DFT results

Q: What does r2SCAN give for a Ga atom (with a share of the trapped electrons; neighbours O at 1.91, 1.93 and 1.95 Å; nearest metal Ga at 2.45 Å; 1.14 Å from the defect) at an O vacancy with one H 2.5 Å away (charge -1; as H on metal; the missing O was bonded to 3 Ga; the metals nearest to the vacant site are Ga at 1.1 Å, Ga at 1.6 Å, Ga at 2.5 Å, Ga at 3.1 Å and Ga at 3.4 Å) in amorphous Ga2O3 (remark: not checked against measurements; a learned potential made the glass; metals trap two of the electrons; without the cell's charged background, about 0.2 eV higher per unit of positive charge; with the core hole its sign may differ)?
A: The Ga 1s binding energy shift without final-state effects, relative to the Ga average in the defect-free film is 0.29 eV and the initial-state Ga 1s core-level binding energy shift relative to the same atom in the defect-free structure is 0.32 eV.

Task: estimate the r2SCAN result for a Ga atom (bonded to 4 O; 3.14 Å from the defect) at an O vacancy holding two H (charge +2; as one H on metal and a hydroxyl; the missing O was bonded to 2 Ga and 1 Zn; nearest metals Zn at 1.7 Å, Ga at 1.8 Å, Ga at 3.1 Å, Ga at 3.3 Å and Ga at 3.3 Å) in amorphous Ga-Zn oxide (Ga:Zn = 2:1) (remark: not checked against measurements; a learned potential made the glass; includes a lasting rearrangement of the glass; without the cell's charged background, about 0.2 eV higher per unit of positive charge; with the core hole its sign may differ).
Answer: Ga 1s binding energy shift without final-state effects, relative to the Ga average in the defect-free film -0.38 eV and initial-state Ga 1s core-level binding energy shift relative to the same atom in the defect-free structure -0.08 eV

Q: What does r2SCAN give for a Ga atom (bonded to 4 O; 3.30 Å from the defect) at interstitial H (charge -1; as a hydroxyl; nearest metals In at 2.4 Å, Ga at 2.6 Å, In at 2.8 Å, Ga at 3.1 Å and Ga at 3.3 Å) in amorphous indium gallium oxide with an atomic In:Ga ratio of 1:1 (remark: not checked against measurements; a learned potential made the glass; metals trap two of the electrons, and in HSE06 such forms are almost never as stable as charge +1; without the cell's charged background, about 0.2 eV higher per unit of positive charge; with the core hole its sign may differ)?
A: The Ga 1s binding energy shift without final-state effects, relative to the Ga average in the defect-free film is -0.23 eV and the initial-state Ga 1s core-level binding energy shift relative to the same atom in the defect-free structure is -0.16 eV.

Q: What does r2SCAN give for a Ga atom (bonded to 4 O; 3.45 Å from the defect) at an O vacancy holding one H (charge -1; as H on metal; the missing O was bonded to 2 Ga and 1 Zn; nearest metals Ga at 1.5 Å, Ga at 1.5 Å, Zn at 2.0 Å, Zn at 3.8 Å and In at 3.8 Å) in amorphous form of InGaZnO₄ (remark: not checked against measurements; a learned potential made the glass; metals trap two of the electrons, and in HSE06 such forms are almost never as stable as charge +1; without the cell's charged background, about 0.2 eV higher per unit of positive charge; with the core hole its sign may differ)?
A: The Ga 1s binding energy shift without final-state effects, relative to the Ga average in the defect-free film is 0.14 eV and the initial-state Ga 1s core-level binding energy shift relative to the same atom in the defect-free structure is -0.05 eV.

Q: What does r2SCAN give for a Ga atom (bonded to 4 O; 3.64 Å from the defect) at an O vacancy holding one H (charge +1; as H on metal; the missing O was bonded to 1 Ga and 3 Zn; nearest metals Zn at 1.7 Å, Zn at 2.0 Å, Ga at 2.1 Å, Zn at 2.9 Å and Ga at 3.4 Å) in amorphous Ga-Zn oxide (Ga:Zn = 1:1) (remark: not checked against measurements; a learned potential made the glass; without the cell's charged background, about 0.2 eV higher per unit of positive charge; with the core hole its sign may differ)?
A: The Ga 1s binding energy shift without final-state effects, relative to the Ga average in the defect-free film is -0.34 eV and the initial-state Ga 1s core-level binding energy shift relative to the same atom in the defect-free structure is 0.07 eV.

Q: What does r2SCAN give for a Ga atom (bonded to 4 O; 3.45 Å from the defect) at interstitial H (charge -1; as H on metal; nearest metals Zn at 1.7 Å, In at 2.0 Å, Ga at 3.0 Å, In at 3.3 Å and Zn at 3.4 Å) in amorphous In-Ga-Zn-O (In:Ga:Zn = 3:2:1) (remark: not checked against measurements; a learned potential made the glass; usually not the lowest form at this charge; includes a lasting rearrangement of the glass; without the cell's charged background, about 0.2 eV higher per unit of positive charge; with the core hole its sign may differ)?
A: The Ga 1s binding energy shift without final-state effects, relative to the Ga average in the defect-free film is -0.04 eV and the initial-state Ga 1s core-level binding energy shift relative to the same atom in the defect-free structure is -0.17 eV.

Q: What does r2SCAN give for a Ga atom (with a share of the trapped electrons; neighbours O at 1.85, 1.86 and 1.93 Å; nearest metal Ga at 2.37 Å; 2.02 Å from the defect) at an O vacancy (charge 0; the missing O was bonded to 2 Ga and 1 Zn; nearest metals Ga at 1.0 Å, Ga at 2.0 Å, Zn at 2.4 Å, Zn at 3.1 Å and Zn at 3.6 Å) in amorphous In-Ga-Zn oxide (In:Ga:Zn = 1:3:6) (remark: not checked against measurements; a learned potential made the glass; with the core hole its sign may differ)?
A: The Ga 1s binding energy shift without final-state effects, relative to the Ga average in the defect-free film is -0.18 eV and the initial-state Ga 1s core-level binding energy shift relative to the same atom in the defect-free structure is 0.04 eV.

Q: What does r2SCAN give for a Ga atom (bonded to 5 O; 3.78 Å from the defect) at an O vacancy (charge +2; the missing O was bonded to 2 In and 1 Ga; nearest metals Ga at 2.6 Å, In at 2.6 Å, In at 2.8 Å, In at 3.2 Å and In at 3.4 Å) in amorphous indium gallium oxide with an atomic In:Ga ratio of 2:1 (remark: not checked against measurements; a learned potential made the glass; includes a lasting rearrangement of the glass; without the cell's charged background, about 0.2 eV higher per unit of positive charge; with the core hole its sign may differ)?
A: The Ga 1s binding energy shift without final-state effects, relative to the Ga average in the defect-free film is -0.07 eV and the initial-state Ga 1s core-level binding energy shift relative to the same atom in the defect-free structure is 0.08 eV.

Task: estimate the r2SCAN result for a Ga atom (neighbours O at 1.85, 1.86 and 1.91 Å; H at 1.55 Å; nearest metal Zn at 2.96 Å; 1.55 Å from the defect) at an O vacancy holding two H (charge 0; as one H on metal and a hydroxyl; the missing O was bonded to 2 In and 1 Ga; nearest metals Ga at 1.9 Å, In at 2.3 Å, In at 2.5 Å, Zn at 3.2 Å and Zn at 3.8 Å) in amorphous In-Ga-Zn oxide (In:Ga:Zn = 5:1:6) (remark: not checked against measurements; a learned potential made the glass; it may ionize in a larger cell; with the core hole its sign may differ).
Answer: Ga 1s binding energy shift without final-state effects, relative to the Ga average in the defect-free film 0.42 eV and initial-state Ga 1s core-level binding energy shift relative to the same atom in the defect-free structure 0.20 eV

Q: What does r2SCAN give for a Ga atom (bonded to 4 O; 3.58 Å from the defect) at interstitial H (charge -1; as a hydroxyl; nearest metals Ga at 2.3 Å, Ga at 2.5 Å, Ga at 2.6 Å, Zn at 2.7 Å and Ga at 2.9 Å) in amorphous Ga-Zn oxide (Ga:Zn = 5:1) (remark: not checked against measurements; a learned potential made the glass; metals trap two of the electrons; without the cell's charged background, about 0.2 eV higher per unit of positive charge; with the core hole its sign may differ)?
A: The Ga 1s binding energy shift without final-state effects, relative to the Ga average in the defect-free film is -0.01 eV and the initial-state Ga 1s core-level binding energy shift relative to the same atom in the defect-free structure is -0.02 eV.

Q: What does r2SCAN give for a Ga atom (bonded to 4 O; 3.07 Å from the defect) at interstitial H (charge -1; as a hydroxyl; nearest metals Zn at 2.4 Å, Ga at 2.4 Å, Zn at 2.4 Å, Zn at 2.7 Å and Ga at 3.1 Å) in amorphous In-Ga-Zn oxide (In:Ga:Zn = 2:1:3) (remark: not checked against measurements; a learned potential made the glass; it may ionize in a larger cell; metals trap two of the electrons, and in HSE06 such forms are almost never as stable as charge +1; without the cell's charged background, about 0.2 eV higher per unit of positive charge; with the core hole its sign may differ)?
A: The Ga 1s binding energy shift without final-state effects, relative to the Ga average in the defect-free film is 0.32 eV and the initial-state Ga 1s core-level binding energy shift relative to the same atom in the defect-free structure is 0.34 eV.

Q: What does r2SCAN give for a Ga atom (bonded to 4 O; 2.54 Å from the defect) at interstitial H (charge -1; as a hydroxyl; nearest metals Ga at 2.5 Å, Ga at 2.5 Å, Ga at 2.8 Å, In at 2.8 Å and In at 3.0 Å) in amorphous In-Ga-Zn-O (In:Ga:Zn = 1:2:1) (remark: not checked against measurements; a learned potential made the glass; it may ionize in a larger cell; metals trap two of the electrons, and in HSE06 such forms are almost never as stable as charge +1; includes a lasting rearrangement of the glass; without the cell's charged background, about 0.2 eV higher per unit of positive charge; with the core hole its sign may differ)?
A: The Ga 1s binding energy shift without final-state effects, relative to the Ga average in the defect-free film is 0.25 eV and the initial-state Ga 1s core-level binding energy shift relative to the same atom in the defect-free structure is 0.20 eV.

Q: What does r2SCAN give for a Ga atom (bonded to 5 O; to 6 O without the defect; 2.31 Å from the defect) at an O vacancy holding two H (charge 0; as two H on metals; the missing O was bonded to 1 In, 1 Ga and 2 Zn; nearest metals Zn at 1.9 Å, Zn at 2.0 Å, In at 2.2 Å, Ga at 2.3 Å and Ga at 3.6 Å) in amorphous In-Ga-Zn oxide (In:Ga:Zn = 1:4:1) (remark: not checked against measurements; a learned potential made the glass; includes a lasting rearrangement of the glass; with the core hole its sign may differ)?
A: The Ga 1s binding energy shift without final-state effects, relative to the Ga average in the defect-free film is 0.54 eV and the initial-state Ga 1s core-level binding energy shift relative to the same atom in the defect-free structure is 0.20 eV.

Task: estimate the r2SCAN result for a Ga atom (bonded to 4 O; 3.79 Å from the defect) at an O vacancy (charge +2; the missing O was bonded to 1 Ga and 2 Zn; nearest metals Zn at 1.7 Å, Ga at 2.6 Å, Zn at 3.1 Å, Zn at 3.2 Å and Ga at 3.3 Å) in amorphous Ga-Zn oxide (Ga:Zn = 1:2) (remark: not checked against measurements; a learned potential made the glass; without the cell's charged background, about 0.2 eV higher per unit of positive charge; with the core hole its sign may differ).
Answer: Ga 1s binding energy shift without final-state effects, relative to the Ga average in the defect-free film 0.23 eV and initial-state Ga 1s core-level binding energy shift relative to the same atom in the defect-free structure 0.24 eV

Task: estimate the r2SCAN result for a Ga atom (bonded to 4 O; to 5 O without the defect; 3.51 Å from the defect) at interstitial H (charge -1; as a hydroxyl; nearest metals Zn at 2.5 Å, In at 2.6 Å, In at 2.8 Å, In at 2.9 Å and In at 3.3 Å) in amorphous In-Ga-Zn-O (In:Ga:Zn = 10:1:1) (remark: not checked against measurements; a learned potential made the glass; it may ionize in a larger cell; metals trap two of the electrons, and in HSE06 such forms are almost never as stable as charge +1; without the cell's charged background, about 0.2 eV higher per unit of positive charge; with the core hole its sign may differ).
Answer: Ga 1s binding energy shift without final-state effects, relative to the Ga average in the defect-free film 0.09 eV and initial-state Ga 1s core-level binding energy shift relative to the same atom in the defect-free structure -0.06 eV

Task: estimate the r2SCAN result for a Ga atom (bonded to 4 O; 3.94 Å from the defect) at interstitial H (charge -1; as H on metal; nearest metals In at 1.7 Å, Ga at 2.3 Å, Ga at 2.7 Å, Ga at 2.9 Å and Ga at 3.0 Å) in amorphous indium gallium oxide with an atomic In:Ga ratio of 1:5 (remark: not checked against measurements; a learned potential made the glass; usually not the lowest form at this charge; includes a lasting rearrangement of the glass; without the cell's charged background, about 0.2 eV higher per unit of positive charge; with the core hole its sign may differ).
Answer: Ga 1s binding energy shift without final-state effects, relative to the Ga average in the defect-free film -0.70 eV and initial-state Ga 1s core-level binding energy shift relative to the same atom in the defect-free structure -0.41 eV

Task: estimate the r2SCAN result for a Ga atom (bonded to 5 O; 2.76 Å from the defect) at an O vacancy holding two H (charge +2; as one H on metal and a hydroxyl; the missing O was bonded to 1 In and 2 Ga; nearest metals Ga at 1.9 Å, In at 1.9 Å, Ga at 3.1 Å, Ga at 3.2 Å and Ga at 3.6 Å) in amorphous In-Ga-Zn-O (In:Ga:Zn = 2:3:1) (remark: not checked against measurements; a learned potential made the glass; includes a lasting rearrangement of the glass; without the cell's charged background, about 0.2 eV higher per unit of positive charge; with the core hole its sign may differ).
Answer: Ga 1s binding energy shift without final-state effects, relative to the Ga average in the defect-free film 0.37 eV and initial-state Ga 1s core-level binding energy shift relative to the same atom in the defect-free structure 0.11 eV

Task: estimate the r2SCAN result for a Ga atom (bonded to 6 O; to 5 O without the defect; 3.04 Å from the defect) at an O vacancy (charge +2; the missing O was bonded to 1 In and 2 Ga; nearest metals Ga at 1.7 Å, Ga at 2.0 Å, In at 2.5 Å, Ga at 3.0 Å and Ga at 3.0 Å) in amorphous indium gallium oxide with an atomic In:Ga ratio of 1:2 (remark: not checked against measurements; a learned potential made the glass; without the cell's charged background, about 0.2 eV higher per unit of positive charge; with the core hole its sign may differ).
Answer: Ga 1s binding energy shift without final-state effects, relative to the Ga average in the defect-free film -0.20 eV and initial-state Ga 1s core-level binding energy shift relative to the same atom in the defect-free structure -0.22 eV

Task: estimate the r2SCAN result for a Ga atom (bonded to 4 O; 3.12 Å from the defect) at an O vacancy holding two H (charge +2; as one H on metal and a hydroxyl; the missing O was bonded to 1 Ga and 3 Zn; nearest metals Zn at 1.8 Å, Zn at 1.9 Å, Ga at 2.2 Å, Zn at 2.9 Å and Ga at 3.3 Å) in amorphous In-Ga-Zn-O (In:Ga:Zn = 1:3:2) (remark: not checked against measurements; a learned potential made the glass; without the cell's charged background, about 0.2 eV higher per unit of positive charge; with the core hole its sign may differ).
Answer: Ga 1s binding energy shift without final-state effects, relative to the Ga average in the defect-free film -0.03 eV and initial-state Ga 1s core-level binding energy shift relative to the same atom in the defect-free structure 0.12 eV

Q: What does r2SCAN give for a Ga atom (bonded to 5 O; 2.96 Å from the defect) at interstitial H (charge +1; as a hydroxyl; nearest metals In at 2.4 Å, Zn at 2.6 Å, In at 2.6 Å, In at 2.9 Å and Ga at 3.0 Å) in amorphous In-Ga-Zn-O (In:Ga:Zn = 3:1:1) (remark: not checked against measurements; a learned potential made the glass; without the cell's charged background, about 0.2 eV higher per unit of positive charge; with the core hole its sign may differ)?
A: The Ga 1s binding energy shift without final-state effects, relative to the Ga average in the defect-free film is 0.14 eV and the initial-state Ga 1s core-level binding energy shift relative to the same atom in the defect-free structure is 0.04 eV.

Q: What does r2SCAN give for a Ga atom (bonded to 4 O; 3.32 Å from the defect) at an O vacancy with one H 3.7 Å away (charge -1; as H on metal; the missing O was bonded to 1 In, 1 Ga and 1 Zn; the metals nearest to the vacant site are In at 2.2 Å, In at 2.6 Å, Ga at 3.3 Å, Zn at 3.6 Å and Ga at 3.8 Å) in amorphous In-Ga-Zn-O (In:Ga:Zn = 2:1:1) (remark: not checked against measurements; a learned potential made the glass; it may ionize in a larger cell; metals trap two of the electrons, and in HSE06 such forms are almost never as stable as charge +1; includes a lasting rearrangement of the glass; without the cell's charged background, about 0.2 eV higher per unit of positive charge; with the core hole its sign may differ)?
A: The Ga 1s binding energy shift without final-state effects, relative to the Ga average in the defect-free film is -0.16 eV and the initial-state Ga 1s core-level binding energy shift relative to the same atom in the defect-free structure is -0.35 eV.

Task: estimate the r2SCAN result for a Ga atom (with a share of the trapped electrons; neighbours O at 1.85, 1.85 and 1.90 Å; nearest metal Zn at 2.53 Å; 2.56 Å from the defect) at interstitial H (charge -1; as a hydroxyl; nearest metals Zn at 2.3 Å, Zn at 2.4 Å, Zn at 2.6 Å, Ga at 2.6 Å and Zn at 2.6 Å) in amorphous gallium zinc oxide with an atomic Ga:Zn ratio of 1:5 (remark: not checked against measurements; a learned potential made the glass; metals trap two of the electrons, and in HSE06 such forms are almost never as stable as charge +1; includes a lasting rearrangement of the glass; without the cell's charged background, about 0.2 eV higher per unit of positive charge; with the core hole its sign may differ).
Answer: Ga 1s binding energy shift without final-state effects, relative to the Ga average in the defect-free film 0.23 eV and initial-state Ga 1s core-level binding energy shift relative to the same atom in the defect-free structure 0.40 eV

Task: estimate the r2SCAN result for a Ga atom (bonded to 5 O; 3.46 Å from the defect) at an O vacancy with one H 3.2 Å away (charge -1; as H on metal; the missing O was bonded to 4 In; the metals nearest to the vacant site are In at 1.8 Å, In at 1.8 Å, In at 2.4 Å, In at 3.8 Å and In at 3.8 Å) in amorphous In-Ga oxide (In:Ga = 3:1) (remark: not checked against measurements; a learned potential made the glass; metals trap two of the electrons, and in HSE06 such forms are almost never as stable as charge +1; without the cell's charged background, about 0.2 eV higher per unit of positive charge; with the core hole its sign may differ).
Answer: Ga 1s binding energy shift without final-state effects, relative to the Ga average in the defect-free film 0.08 eV and initial-state Ga 1s core-level binding energy shift relative to the same atom in the defect-free structure -0.10 eV